Calculated properties

a-In–Ga–Zn–O with cation ratio In:Ga:Zn = 1:4:1, Ga atom (bonded to 5 O at 1.84 to 2.12 Å), undefected host, quenched structure no. 8; r²SCAN with semicore states (remark: such values missed their lab check; a learned potential made the glass); quadrupole coupling C_Q of ⁷¹Ga 9.3 MHz
amorphous indium gallium oxide with an atomic In:Ga ratio of 1:5, Ga atom (bonded to 4 O at 1.85 to 1.89 Å), undefected host, quenched structure no. 5; LAK on r²SCAN geometries (remark: such values missed their lab check; a learned potential made the glass); quadrupole coupling C_Q of ⁷¹Ga 13.3 MHz
amorphous In-Ga-Zn oxide (In:Ga:Zn = 3:2:1), Ga atom (bonded to 4 O at 1.80 to 1.88 Å), defect-free, quenched sample 6; LAK on r²SCAN geometries (remark: such values missed their lab check; a learned potential made the glass); quadrupole coupling C_Q of ⁷¹Ga -18.5 MHz
a-In–Ga–Zn–O with cation ratio In:Ga:Zn = 1:2:1, Ga atom (bonded to 4 O; to 5 O without the defect; 2.29 Å from the defect) at an O vacancy (charge +2; the missing O was bonded to 1 In, 2 Ga and 1 Zn; nearest metals In at 2.2 Å, Ga at 2.3 Å, Ga at 2.3 Å, Zn at 2.4 Å and Ga at 3.2 Å); LAK on r²SCAN geometries (remark: such values missed their lab check; a learned potential made the glass; includes a lasting rearrangement of the glass); quadrupole coupling C_Q of ⁷¹Ga 17.6 MHz
amorphous gallium zinc oxide with an atomic Ga:Zn ratio of 5:1, Ga atom (bonded to 4 O at 1.83 to 1.87 Å) (the lower in coupling of 2 such), undefected host, quenched structure no. 8; r²SCAN with semicore states (remark: such values missed their lab check; a learned potential made the glass); quadrupole coupling C_Q of ⁷¹Ga -9.6 MHz
a-In–Ga–Zn–O with cation ratio In:Ga:Zn = 2:3:1, Ga atom (bonded to 4 O; 3.89 Å from the defect) at an O vacancy with one H 2.6 Å away (charge -1; as H on metal; the missing O was bonded to 3 In; the metals nearest to the vacant site are In at 1.5 Å, In at 2.0 Å, In at 2.3 Å, Ga at 3.1 Å and Zn at 3.2 Å); r2SCAN (remark: such values missed their lab check; a learned potential made the glass; metals trap two of the electrons, and in HSE06 such forms are almost never as stable as charge +1); quadrupole coupling C_Q of ⁷¹Ga 7.9 MHz; field-gradient asymmetry η 0.60
amorphous Ga-Zn oxide (Ga:Zn = 2:1), Ga atom (bonded to 5 O; 3.29 Å from the defect) at interstitial H (charge -1; as a hydroxyl; nearest metals Ga at 2.5 Å, Ga at 2.7 Å, Ga at 3.1 Å, Ga at 3.3 Å and Ga at 3.3 Å); LAK on r²SCAN geometries (remark: such values missed their lab check; a learned potential made the glass; metals trap two of the electrons; includes a lasting rearrangement of the glass); quadrupole coupling C_Q of ⁷¹Ga -12.0 MHz
amorphous gallium zinc oxide with an atomic Ga:Zn ratio of 1:1, Ga atom (bonded to 4 O; 3.94 Å from the defect) at an O vacancy holding one H (charge +1; as H on metal; the missing O was bonded to 1 Ga and 3 Zn; nearest metals Zn at 1.9 Å, Zn at 1.9 Å, Ga at 2.0 Å, Zn at 2.4 Å and Zn at 3.7 Å); HSE06 on r²SCAN geometries (remark: such values missed their lab check; a learned potential made the glass); quadrupole coupling C_Q of ⁷¹Ga -18.0 MHz
a-In–Ga–Zn–O with cation ratio In:Ga:Zn = 1:3:2, Ga atom (bonded to 4 O; to 5 O without the defect; 2.97 Å from the defect) at interstitial H (charge -1; as H on metal; nearest metals Zn at 1.7 Å, Zn at 1.7 Å, Ga at 2.6 Å, Ga at 3.0 Å and Zn at 3.6 Å); r2SCAN (remark: such values missed their lab check; a learned potential made the glass; usually not the lowest form at this charge); quadrupole coupling C_Q of ⁷¹Ga -20.1 MHz; field-gradient asymmetry η 0.87
non-crystalline InGaZnO4, Ga atom (bonded to 4 O; 3.02 Å from the defect) at interstitial H (charge -1; as a hydroxyl; nearest metals Ga at 2.6 Å, Ga at 2.7 Å, In at 2.9 Å, Ga at 3.0 Å and Ga at 3.4 Å); LAK on r²SCAN geometries (remark: such values missed their lab check; a learned potential made the glass; metals trap two of the electrons, and in HSE06 such forms are almost never as stable as charge +1; includes a lasting rearrangement of the glass); quadrupole coupling C_Q of ⁷¹Ga -28.0 MHz
non-crystalline Ga2O3, Ga atom (bonded to 5 O; to 4 O without the defect; 3.90 Å from the defect) at interstitial H (charge -1; as H on metal; nearest metals Ga at 1.6 Å, Ga at 1.8 Å, Ga at 3.3 Å, Ga at 3.3 Å and Ga at 3.4 Å); r2SCAN (remark: such values missed their lab check; a learned potential made the glass; usually not the lowest form at this charge); quadrupole coupling C_Q of ⁷¹Ga 22.6 MHz; field-gradient asymmetry η 0.29
amorphous indium gallium oxide with an atomic In:Ga ratio of 2:1, Ga atom (bonded to 5 O; 3.07 Å from the defect) at an O vacancy (charge 0; the missing O was bonded to 2 In and 1 Ga; nearest metals Ga at 1.6 Å, In at 1.9 Å, In at 2.6 Å, Ga at 3.1 Å and In at 3.6 Å); LAK on r²SCAN geometries (remark: such values missed their lab check; a learned potential made the glass); quadrupole coupling C_Q of ⁷¹Ga -11.9 MHz